Relaxed structures from a DFT study of Si on Hf's site near the interface of orthorhombic Hf0.5Zr0.5O2(100) on amorphous SiO2

They can include metastable forms and reference structures, such as a clean host or a free molecule. Learned potentials proposed many of the starting structures, and made any amorphous part.

A periodic cell (Hf24O174Si38Zr25), relaxed in HSE06:
261
Lattice="11.3069 0 0 0.0483 11.343 0 0 0 25.8547" pbc="T T T"
O 9.698 7.972 0.013
O 2.89 5.992 0.146
O 11.213 10.241 0.061
O 6.755 1.052 0.178
O 4.961 7.644 0.23
O 7.278 8.839 0.242
O 9.324 1.872 0.277
O 0.36 6.778 0.309
O 4.918 4.133 0.381
O 2.463 10.913 0.375
Zr 9.123 4.112 0.938
Zr 2.412 1.824 0.958
Hf 1.104 4.974 0.953
Hf 3.566 9.276 1.039
Zr 11.298 8.577 1.208
Hf 5.922 2.779 1.342
Zr 4.649 5.825 1.291
Zr 6.837 10.671 1.281
Hf 10.468 0.59 1.438
Hf 8.228 7.384 1.387
O 4.246 1.621 1.791
O 10.922 3.709 1.836
O 8.794 10.745 1.757
O 6.59 6.202 1.852
O 1.864 8.469 1.889
O 7.69 3.314 2.392
O 5.309 10.085 2.395
O 0.935 1.079 2.457
O 2.02 3.395 2.455
O 3.188 5.58 2.64
O 8.888 5.601 2.575
O 4.148 7.904 2.649
O 9.897 7.92 2.556
O 6.487 1.005 2.746
O 11.028 10.22 2.7
O 0.702 6.167 2.924
O 7.479 8.703 2.933
O 5.284 4.057 2.973
O 3.023 10.762 3.04
O 9.808 1.633 3.098
Zr 4.599 0.529 3.602
Zr 0.262 2.857 3.612
Zr 7.056 5.11 3.635
Zr 2.419 7.318 3.618
Zr 9.263 9.668 3.713
Hf 5.634 8.569 3.94
Hf 7.965 1.806 4.004
Hf 3.427 4.09 4.019
Hf 10.302 6.291 4.015
Hf 1.276 10.87 3.972
O 3.543 2.001 4.496
O 10.379 4.255 4.51
O 5.839 6.541 4.455
O 1.261 8.797 4.503
O 8.143 11.097 4.559
O 0.541 1.279 5.022
O 7.312 3.534 4.971
O 5.061 10.342 5.01
O 2.749 5.819 5.108
O 9.578 8.086 5.053
O 1.706 3.535 5.247
O 8.468 5.816 5.206
O 6.199 1.282 5.337
O 3.962 8.095 5.272
O 10.71 10.369 5.278
O 6.995 8.833 5.621
O 9.207 2.028 5.736
O 4.708 4.3 5.691
O 0.191 6.534 5.712
O 2.47 11.101 5.728
Zr 6.777 10.833 6.183
Zr 2.361 1.8 6.321
Zr 9.091 4.091 6.306
Zr 4.583 6.37 6.304
Zr 0.092 8.608 6.268
Hf 10.465 0.65 6.517
Hf 5.852 2.93 6.64
Hf 8.108 7.387 6.604
Hf 1.361 5.128 6.665
Hf 3.64 9.703 6.659
O 6.411 6.311 7.126
O 1.916 8.583 7.139
O 4.193 1.721 7.212
O 10.929 3.97 7.197
O 8.613 11.092 7.301
O 7.528 3.628 7.528
O 0.795 1.181 7.614
O 9.903 7.965 7.646
O 5.422 10.304 7.646
O 3.141 5.687 7.678
O 8.793 5.713 7.839
O 10.999 10.248 7.81
O 1.975 3.41 7.936
O 4.26 8.018 7.877
O 6.685 1.251 8.012
O 0.759 6.271 8.334
O 7.543 8.636 8.256
O 9.592 1.755 8.387
O 5.209 3.944 8.421
O 3.047 10.85 8.383
Si 8.21 0.924 8.489
Zr 2.498 7.441 8.904
Zr 9.299 9.581 8.922
Zr 0.176 2.923 9.004
Zr 6.969 5.1 8.98
Zr 4.787 0.693 9.062
Hf 10.219 6.348 9.22
Hf 1.208 10.848 9.173
Hf 5.737 8.666 9.294
Hf 3.412 4.046 9.362
O 1.202 8.805 9.649
O 5.714 6.58 9.678
O 10.309 4.335 9.849
O 8.229 11.293 9.779
O 3.418 1.958 9.912
O 0.533 1.228 10.141
O 9.639 8.118 10.244
O 5.157 10.416 10.222
O 2.721 5.842 10.251
O 8.442 5.976 10.398
O 10.669 10.385 10.372
O 3.893 8.186 10.539
O 1.569 3.556 10.612
O 7.171 3.828 10.608
O 5.913 1.407 10.72
O 7.073 8.957 10.881
O 0.054 6.583 11.013
O 4.562 4.28 11.078
O 2.259 10.883 11.128
Zr 4.462 6.391 11.441
Zr 2.186 1.577 11.536
O 9.229 2.248 11.484
Zr 0.137 8.685 11.468
Zr 8.97 4.199 11.56
Hf 10.061 0.487 11.722
Zr 6.694 11.023 11.668
Hf 1.235 5.292 11.895
Hf 8.237 7.548 11.853
Hf 5.908 3.043 12.103
O 6.372 6.415 12.161
O 1.825 8.275 12.289
Hf 3.375 9.508 12.314
O 8.474 11.036 12.421
O 10.909 4.058 12.545
O 0.365 1.509 12.674
O 3.018 5.866 12.849
O 3.531 1.094 12.939
O 9.905 8.207 12.885
O 8.751 5.825 13.02
O 10.982 10.362 12.98
O 5.155 10.452 13.071
O 6.173 1.279 13.206
O 4.616 7.803 13.159
O 1.922 3.353 13.281
O 7.427 3.827 13.319
Si 0.31 2.929 13.431
O 7.282 8.333 13.506
O 4.566 3.474 13.62
Si 6.098 7.288 13.567
Si 4.827 0.572 13.788
O 0.819 5.926 13.8
Si 10.341 9.297 14.032
Si 7.781 5.185 14.179
O 2.705 9.905 14.159
Si 2.298 6.18 14.343
Si 3.192 3.571 14.401
O 6.468 6.092 14.63
O 0.315 8.748 14.834
O 11.054 2.725 14.881
O 9.203 9.603 15.139
O 2.909 4.946 15.196
O 2.565 7.503 15.204
Si 1.885 8.978 15.18
O 4.74 0.701 15.413
O 2.864 2.408 15.488
O 8.657 5.035 15.528
O 0.356 0.321 15.984
Si 11.066 1.797 16.197
Si 4.093 1.861 16.375
O 9.536 7.373 16.491
O 9.512 1.611 16.591
O 5.061 3.166 16.563
Si 9.224 8.959 16.641
O 1.798 9.599 16.694
Si 9.403 5.788 16.754
O 10.795 5.019 17.069
Si 0.552 10.524 17.149
O 0.547 2.646 17.322
O 7.494 3.07 17.361
O 7.801 9.156 17.442
O 10.459 9.71 17.393
Si 6.036 3.582 17.779
O 3.662 1.415 17.879
Si 8.709 2.17 17.869
Si 11.083 3.817 18.128
O 8.639 5.583 18.148
O 6.097 5.156 18.179
O 0.8 0.007 18.513
O 8.124 0.918 18.686
O 9.742 3.093 18.718
Si 7.086 8.916 18.904
Si 7.336 5.812 19.031
O 5.55 2.744 19.071
O 5.472 9.061 19.186
Si 4.238 1.848 19.348
O 0.669 4.325 19.345
O 7.31 7.384 19.316
O 1.295 6.888 19.688
O 7.795 9.954 19.92
Si 8.464 0.049 19.996
O 0.585 9.362 20.044
Si 0.326 10.936 19.983
O 4.679 0.526 20.139
O 10.08 11.209 20.148
O 3.288 2.657 20.402
O 7.464 5.061 20.449
Si 1.171 5.428 20.374
O 3.099 8.707 20.418
Si 1.563 8.223 20.563
Si 4.703 8.788 20.608
O 2.635 5.089 20.931
O 1.009 0.407 21.152
O 5.079 4.343 21.248
O 7.988 0.887 21.266
Si 3.563 3.895 21.442
O 5.212 7.442 21.355
Si 4.685 0.157 21.717
Si 6.586 4.604 21.718
O 0.19 5.523 21.664
O 5.068 9.933 21.698
O 1.066 7.944 22.085
O 7.229 3.247 22.286
O 3.27 0.408 22.398
Si 7.242 1.65 22.435
O 5.75 1.049 22.539
Si 1.697 0.626 22.578
Si 0.46 6.625 22.824
O 6.51 5.763 22.85
Si 5.481 7.014 22.893
O 3.345 3.655 23.036
O 1.386 2.099 23.175
O 4.106 6.675 23.652
O 10.413 6.768 23.686
O 6.185 8.212 23.748
O 1.236 10.893 23.688
O 8.088 1.369 23.791
O 1.626 6.219 23.848
Si 2.496 2.83 24.143
Si 2.842 6.933 24.657
O 3.307 1.729 24.985
O 2.683 8.459 25.162
Si 5.895 8.668 25.249
Si 7.943 1.885 25.287
Si 10.207 6.436 25.272
Si 1.151 11.077 25.273
O 1.866 3.562 25.506
O 10.699 4.797 25.531
O 7.459 3.389 25.63
O 5.225 10.092 25.636
O 0.597 1.199 25.792
O 8.657 5.886 25.817

A periodic cell (Hf24O174Si38Zr25), relaxed in HSE06:
261
Lattice="11.3069 0 0 0.0483 11.343 0 0 0 25.8547" pbc="T T T"
O 9.718 7.973 0.019
O 2.908 5.988 0.133
O 11.223 10.239 0.073
O 6.773 1.058 0.198
O 4.979 7.646 0.227
O 7.298 8.846 0.241
O 9.342 1.88 0.271
O 0.386 6.787 0.303
O 4.936 4.138 0.375
O 2.477 10.906 0.368
Zr 9.141 4.114 0.937
Zr 2.424 1.821 0.972
Hf 1.124 4.986 0.97
Hf 3.584 9.266 1.018
Zr 11.315 8.576 1.219
Hf 5.93 2.784 1.344
Zr 4.662 5.825 1.293
Zr 6.85 10.669 1.293
Hf 10.479 0.598 1.439
Hf 8.243 7.389 1.388
O 4.254 1.632 1.801
O 10.942 3.721 1.843
O 6.605 6.214 1.847
O 8.808 10.761 1.758
O 1.887 8.478 1.882
O 7.7 3.32 2.37
O 5.309 10.094 2.394
O 0.944 1.085 2.461
O 2.039 3.389 2.48
O 3.178 5.589 2.626
O 8.907 5.611 2.578
O 9.905 7.931 2.561
O 4.17 7.912 2.652
O 11.043 10.228 2.708
O 6.48 1.017 2.777
O 0.715 6.199 2.922
O 7.491 8.728 2.927
O 5.289 4.091 2.959
O 9.823 1.65 3.093
O 3.023 10.787 3.06
Zr 4.592 0.514 3.622
Zr 0.28 2.852 3.623
Zr 7.074 5.125 3.629
Zr 2.439 7.345 3.618
Zr 9.285 9.685 3.719
Hf 7.977 1.809 3.998
Hf 3.446 4.106 4.02
Hf 10.322 6.317 4.016
Hf 5.653 8.601 3.95
Hf 1.266 10.895 3.999
O 3.605 2.028 4.534
O 10.41 4.279 4.505
O 5.859 6.561 4.464
O 1.279 8.813 4.512
O 8.172 11.107 4.541
O 7.325 3.542 4.913
O 0.555 1.295 5.034
O 5.105 10.363 5.032
O 2.782 5.842 5.104
O 9.609 8.106 5.061
O 8.491 5.838 5.204
O 1.734 3.554 5.262
O 3.982 8.122 5.278
O 10.746 10.394 5.296
O 6.308 1.274 5.444
O 7.019 8.832 5.625
O 9.235 2.056 5.725
O 4.734 4.326 5.696
O 0.217 6.56 5.719
O 2.505 11.129 5.735
Zr 2.36 1.81 6.328
Zr 9.146 4.098 6.266
Zr 4.615 6.394 6.288
Zr 0.12 8.643 6.29
Zr 6.921 10.825 6.27
Hf 10.374 0.644 6.587
Hf 5.854 2.916 6.62
Hf 8.162 7.427 6.598
Hf 1.395 5.163 6.659
Hf 3.698 9.752 6.659
O 6.454 6.324 7.14
O 1.96 8.62 7.148
O 4.205 1.745 7.246
O 10.977 4.028 7.193
O 8.704 10.902 7.237
O 7.523 3.697 7.398
O 0.766 1.22 7.609
O 3.168 5.73 7.675
O 9.912 8.026 7.662
O 5.469 10.371 7.678
O 8.84 5.73 7.825
O 11.057 10.263 7.846
O 4.308 8.061 7.872
O 2.022 3.439 7.956
O 6.733 1.405 8.241
O 0.781 6.326 8.336
O 7.543 8.658 8.257
O 9.571 1.935 8.444
O 5.25 3.988 8.43
O 3.078 10.894 8.391
Zr 7 5.129 8.859
Zr 2.535 7.473 8.888
Zr 9.256 9.737 8.887
Zr 0.208 2.938 8.967
Zr 4.845 0.733 9.089
Si 8.074 1.801 9.178
Hf 10.241 6.383 9.2
Hf 1.24 10.871 9.175
Hf 5.763 8.706 9.289
Hf 3.461 4.046 9.371
O 5.746 6.614 9.675
O 1.25 8.833 9.669
O 3.481 1.999 9.945
O 10.411 4.368 9.891
O 8.313 0.37 10.033
O 7.765 3.266 9.957
O 0.58 1.259 10.122
O 9.617 8.113 10.206
O 2.781 5.838 10.256
O 5.201 10.454 10.254
O 8.353 5.879 10.38
O 10.654 10.391 10.367
O 3.914 8.205 10.534
O 1.647 3.568 10.658
O 7.177 9.071 10.835
O 5.909 1.446 10.898
O 0.061 6.6 10.998
O 4.755 4.291 11.093
O 2.303 10.916 11.142
Zr 4.501 6.405 11.429
Zr 0.119 8.687 11.436
Zr 2.185 1.603 11.536
Zr 9.072 4.162 11.525
Hf 9.966 0.45 11.75
Hf 8.248 7.557 11.789
Zr 6.707 11.033 11.753
O 9.23 2.272 11.856
Hf 1.263 5.321 11.883
O 6.407 6.488 12.137
O 1.814 8.268 12.277
Hf 3.355 9.494 12.281
Hf 5.712 2.95 12.369
O 10.938 4.089 12.519
O 0.374 1.495 12.643
O 8.455 11.001 12.577
O 3.615 1.229 12.936
O 3.055 5.852 12.87
O 9.893 8.195 12.864
O 8.779 5.806 12.966
O 10.97 10.35 12.955
O 4.622 7.828 13.137
O 5.099 10.454 13.092
O 7.297 3.921 13.171
O 1.875 3.358 13.346
O 6.166 1.244 13.436
Si 0.264 2.905 13.405
O 7.293 8.411 13.439
Si 6.118 7.363 13.535
O 4.484 3.533 13.8
O 0.819 5.984 13.761
Si 4.769 0.527 13.873
Si 10.322 9.288 14.011
Si 7.759 5.225 14.102
O 2.675 9.956 14.126
Si 2.288 6.217 14.334
Si 3.064 3.589 14.521
O 6.489 6.165 14.593
O 10.962 2.697 14.839
O 0.302 8.754 14.816
O 9.189 9.588 15.125
O 2.577 7.553 15.17
Si 1.869 9.017 15.151
O 2.79 4.985 15.267
O 4.581 0.634 15.488
O 8.612 4.992 15.456
O 2.755 2.407 15.581
O 0.28 0.311 15.967
Si 10.989 1.789 16.171
Si 3.987 1.823 16.446
O 9.479 7.341 16.44
O 9.442 1.607 16.584
O 4.986 3.106 16.603
Si 9.199 8.932 16.62
Si 9.339 5.756 16.699
O 1.777 9.632 16.669
O 10.732 5.003 17.035
Si 0.507 10.521 17.136
O 0.48 2.642 17.288
O 7.428 3.032 17.384
O 7.779 9.136 17.425
O 10.439 9.666 17.383
Si 5.971 3.541 17.806
Si 8.664 2.153 17.882
O 3.574 1.389 17.954
Si 11.032 3.815 18.107
O 8.551 5.544 18.075
O 6.021 5.12 18.183
O 0.741 0.018 18.495
O 8.12 0.89 18.71
O 9.697 3.093 18.713
Si 7.078 8.892 18.895
Si 7.281 5.78 19.002
O 5.499 2.71 19.105
O 5.471 9.062 19.195
O 0.63 4.337 19.312
O 7.28 7.352 19.284
Si 4.191 1.818 19.406
O 1.292 6.884 19.676
O 7.816 9.907 19.912
Si 8.461 0.012 20.015
O 0.615 9.367 20.017
Si 0.323 10.935 19.983
O 4.654 0.495 20.176
O 10.077 11.187 20.19
O 7.436 5.029 20.417
Si 1.152 5.422 20.356
O 3.111 8.682 20.427
O 3.257 2.626 20.467
Si 1.568 8.216 20.555
Si 4.712 8.773 20.62
O 2.614 5.068 20.908
O 1.023 0.406 21.143
O 7.955 0.829 21.285
O 5.057 4.338 21.262
O 5.238 7.426 21.352
Si 3.541 3.894 21.467
Si 6.576 4.582 21.705
O 0.182 5.523 21.652
O 5.074 9.907 21.723
Si 4.676 0.128 21.755
O 1.052 7.946 22.07
O 7.219 3.218 22.257
O 3.261 0.369 22.434
Si 7.229 1.625 22.446
Si 1.69 0.618 22.584
O 5.735 1.032 22.571
O 6.53 5.742 22.837
Si 0.462 6.624 22.815
Si 5.507 6.998 22.892
O 3.324 3.681 23.062
O 1.391 2.094 23.181
O 4.128 6.663 23.645
O 10.423 6.767 23.687
O 1.21 10.889 23.69
O 8.086 1.363 23.797
O 1.643 6.223 23.825
O 6.215 8.192 23.75
Si 2.49 2.83 24.161
Si 2.859 6.925 24.643
O 3.312 1.731 24.991
O 2.707 8.454 25.144
Si 5.918 8.666 25.246
Si 7.954 1.889 25.292
Si 10.226 6.439 25.276
Si 1.156 11.074 25.278
O 1.868 3.559 25.527
O 10.72 4.805 25.537
O 7.473 3.394 25.619
O 5.247 10.091 25.627
O 0.61 1.197 25.797
O 8.674 5.89 25.819

A periodic cell (Hf24O174Si38Zr25, charge -1, net moment 1 μB), relaxed in HSE06:
261
Lattice="11.3069 0 0 0.0483 11.343 0 0 0 25.8547" pbc="T T T"
O 9.702 7.967 0.019
O 11.22 10.23 0.049
O 6.754 1.049 0.172
O 2.893 5.99 0.152
O 4.96 7.638 0.241
O 9.326 1.869 0.273
O 0.367 6.774 0.312
O 7.278 8.836 0.252
O 4.915 4.131 0.386
O 2.465 10.914 0.385
Zr 9.126 4.108 0.95
Zr 2.412 1.818 0.974
Hf 1.107 4.973 0.983
Hf 3.571 9.29 1.086
Zr 11.306 8.575 1.213
Zr 4.65 5.822 1.306
Zr 6.843 10.676 1.292
Hf 10.469 0.584 1.439
Hf 5.914 2.774 1.351
Hf 8.232 7.381 1.399
O 8.8 10.736 1.738
O 4.241 1.613 1.792
O 10.923 3.696 1.84
O 6.596 6.191 1.852
O 1.87 8.45 1.891
O 7.689 3.309 2.394
O 5.324 10.073 2.411
O 0.939 1.069 2.456
O 2.016 3.384 2.464
O 3.182 5.565 2.642
O 8.893 5.596 2.576
O 9.908 7.913 2.559
O 6.472 1.012 2.737
O 4.156 7.897 2.666
O 11.033 10.215 2.688
O 0.702 6.148 2.923
O 7.49 8.68 2.946
O 5.283 4.052 2.975
O 3.028 10.735 3.031
O 9.805 1.622 3.091
Zr 4.607 0.504 3.632
Zr 0.257 2.835 3.63
Zr 7.059 5.109 3.642
Zr 2.43 7.311 3.634
Zr 9.273 9.665 3.728
Hf 7.957 1.797 4.005
Hf 3.428 4.071 4.029
Hf 10.305 6.287 4.022
Hf 5.653 8.576 3.972
Hf 1.268 10.863 3.984
O 3.536 1.985 4.489
O 10.37 4.242 4.507
O 5.835 6.524 4.459
O 1.267 8.779 4.497
O 8.116 11.087 4.499
O 0.531 1.264 5.026
O 7.308 3.537 4.977
O 5.072 10.336 5.029
O 2.752 5.801 5.113
O 9.581 8.077 5.054
O 8.469 5.815 5.204
O 6.216 1.276 5.337
O 1.7 3.522 5.25
O 3.963 8.075 5.274
O 10.74 10.353 5.253
O 6.976 8.806 5.646
O 9.185 2.012 5.729
O 4.708 4.274 5.699
O 0.193 6.517 5.709
O 2.481 11.086 5.718
Zr 2.328 1.776 6.322
Zr 9.084 4.084 6.297
Zr 4.588 6.347 6.306
Zr 0.09 8.609 6.276
Zr 6.871 10.858 6.271
Hf 10.369 0.602 6.567
Hf 5.862 2.893 6.642
Hf 8.111 7.401 6.612
Hf 3.663 9.691 6.646
Hf 1.356 5.115 6.669
O 6.413 6.275 7.126
O 1.93 8.556 7.124
O 8.712 10.765 7.108
O 4.184 1.71 7.2
O 10.921 3.952 7.185
O 0.778 1.158 7.609
O 7.545 3.584 7.551
O 9.902 7.957 7.641
O 3.142 5.661 7.681
O 5.426 10.272 7.656
O 8.789 5.697 7.833
O 11.063 10.21 7.81
O 1.961 3.394 7.941
O 4.262 7.997 7.877
O 6.718 1.159 7.966
O 0.754 6.268 8.33
O 7.529 8.576 8.3
O 9.619 1.634 8.377
O 5.219 3.919 8.434
O 3.056 10.845 8.367
Zr 2.492 7.435 8.89
Zr 9.255 9.699 8.854
Zr 4.799 0.675 9.025
Si 8.063 1.456 9.002
Zr 0.151 2.905 8.986
Zr 6.961 5.112 8.964
Hf 10.198 6.399 9.199
Hf 1.219 10.857 9.16
Hf 5.726 8.668 9.292
Hf 3.407 4.036 9.355
O 5.695 6.566 9.676
O 1.224 8.809 9.652
O 10.298 4.34 9.83
O 8.201 11.318 9.785
O 3.433 1.95 9.907
O 0.558 1.233 10.141
O 2.713 5.839 10.247
O 9.616 8.165 10.223
O 5.144 10.424 10.223
O 10.672 10.409 10.348
O 8.444 5.992 10.381
O 3.885 8.181 10.548
O 1.568 3.557 10.613
O 5.952 1.42 10.69
O 7.14 3.891 10.655
O 7.034 8.965 10.909
O 0.034 6.592 10.997
O 4.536 4.27 11.09
O 2.273 10.889 11.132
O 9.235 2.25 11.417
Zr 4.46 6.384 11.438
Zr 0.115 8.698 11.432
Zr 2.191 1.588 11.518
Zr 8.975 4.218 11.53
Hf 10.06 0.484 11.707
Zr 6.699 11.019 11.655
Hf 8.237 7.564 11.826
Hf 1.223 5.3 11.87
Hf 5.901 3.054 12.107
O 6.373 6.42 12.152
O 1.796 8.288 12.293
Hf 3.362 9.498 12.295
O 8.475 11.056 12.435
O 10.899 4.058 12.536
O 0.356 1.513 12.671
O 2.999 5.876 12.84
O 3.531 1.132 12.942
O 9.901 8.208 12.879
O 8.748 5.827 12.998
O 10.979 10.364 12.965
O 5.135 10.459 13.061
O 6.166 1.282 13.195
O 4.615 7.795 13.165
O 1.919 3.361 13.278
O 7.434 3.817 13.334
Si 0.309 2.934 13.419
O 7.288 8.333 13.506
O 4.572 3.502 13.638
Si 6.104 7.29 13.557
Si 4.819 0.577 13.774
O 0.799 5.931 13.786
Si 10.335 9.302 14.016
Si 7.788 5.187 14.163
O 2.703 9.914 14.155
Si 2.276 6.189 14.327
Si 3.185 3.586 14.395
O 6.477 6.093 14.622
O 0.301 8.768 14.842
O 11.06 2.741 14.877
O 9.2 9.614 15.13
O 2.887 4.959 15.19
O 2.543 7.508 15.199
Si 1.877 8.989 15.168
O 4.739 0.712 15.406
O 2.862 2.426 15.491
O 8.671 5.052 15.516
O 0.36 0.339 15.985
Si 11.072 1.817 16.191
Si 4.096 1.873 16.364
O 9.537 7.39 16.499
O 9.518 1.63 16.59
O 5.066 3.175 16.561
Si 9.223 8.976 16.631
Si 9.404 5.803 16.747
O 1.794 9.609 16.689
O 10.797 5.039 17.075
Si 0.551 10.537 17.143
O 0.549 2.663 17.322
O 7.499 3.085 17.364
O 7.798 9.173 17.437
O 10.453 9.732 17.39
Si 6.038 3.594 17.775
O 3.668 1.429 17.874
Si 8.715 2.186 17.868
Si 11.086 3.834 18.128
O 8.636 5.592 18.14
O 6.095 5.169 18.176
O 0.8 0.017 18.512
O 8.132 0.932 18.685
O 9.746 3.109 18.72
Si 7.085 8.929 18.899
Si 7.336 5.824 19.026
O 5.554 2.759 19.07
O 5.471 9.068 19.189
Si 4.243 1.861 19.343
O 0.671 4.337 19.349
O 7.314 7.397 19.309
O 1.303 6.896 19.695
O 7.791 9.969 19.916
Si 8.467 0.061 19.995
O 0.593 9.371 20.039
Si 0.329 10.944 19.982
O 4.688 0.538 20.131
O 10.081 11.21 20.149
O 3.294 2.665 20.4
O 7.461 5.077 20.445
Si 1.176 5.436 20.382
O 3.103 8.714 20.43
Si 1.565 8.232 20.572
Si 4.707 8.797 20.616
O 2.641 5.093 20.934
O 1.006 0.415 21.156
O 7.992 0.9 21.264
O 5.081 4.35 21.256
O 5.22 7.455 21.365
Si 3.566 3.897 21.452
Si 4.689 0.173 21.711
Si 6.588 4.619 21.72
O 0.197 5.531 21.67
O 5.074 9.949 21.697
O 1.054 7.956 22.087
O 7.239 3.261 22.278
O 3.272 0.425 22.382
Si 7.247 1.665 22.436
O 5.752 1.069 22.53
Si 1.699 0.636 22.582
Si 0.463 6.633 22.836
O 6.515 5.776 22.851
Si 5.482 7.026 22.907
O 3.344 3.654 23.042
O 1.384 2.109 23.175
O 4.108 6.68 23.658
O 10.415 6.764 23.694
O 1.251 10.896 23.689
O 8.088 1.379 23.79
O 1.639 6.236 23.847
O 6.181 8.225 23.761
Si 2.494 2.832 24.158
Si 2.849 6.945 24.676
O 3.301 1.72 24.982
O 2.691 8.47 25.174
Si 7.942 1.887 25.292
Si 10.211 6.431 25.285
Si 5.89 8.67 25.27
Si 1.159 11.073 25.277
O 1.87 3.563 25.517
O 10.704 4.794 25.542
O 7.459 3.39 25.632
O 5.224 10.094 25.655
O 0.598 1.194 25.79
O 8.661 5.881 25.821
